HfSi5C6 in P3m1 was studied in GGA-PBEsol, where its ΔHf equals -0.16 eV atom⁻¹.

Within GGA-PBE, LiSbTe2 in R3m is found to have a ΔHf of -0.35 eV atom⁻¹.

Ba3Hf3Al2N2 in P-4m2 was studied in GGA-PBEsol (remark: doubtful: it includes the strain energy of another functional's geometry), where its ΔHf equals -0.22 eV atom⁻¹.

Within rSCAN, TaZrCN in R3m (remark: doubtful: it includes the strain energy of another functional's geometry) is found to have a ΔHf of -1.29 eV atom⁻¹.

CaTiO3 in Amm2 was studied in GGA-PBEsol, where its ΔHf equals -3.19 eV atom⁻¹. In experiments on CaTiO3 (perovskite, Pnma), the formation enthalpy is -1660.8 kJ/mol (298 K).

HfZrO4 in Cmmm was studied in GGA-PBEsol, where its ΔHf equals -3.56 eV atom⁻¹.

Within GGA-PBE, Ga5AlN6 in P31m (remark: doubtful: it includes the strain energy of another functional's geometry) is found to have a ΔHf of -0.53 eV atom⁻¹.

Within optB88-vdW, BaSrZr2S6 in P-6m2 is found to have a ΔHf of -2.07 eV atom⁻¹.